Computed values

formula; case; theory; remark; E_opt (vertical), hole photoionization to the valence band from charge 0 [eV]
baddeleyite-type HfO2; boron-on-hafnium substitution, net spin moment: 1 μB for charge 0, 0 μB for charge -1; r2SCAN; "it has rearranged away from the named sites; the host also self-traps holes; such energies were too low in their lab check"; 1.44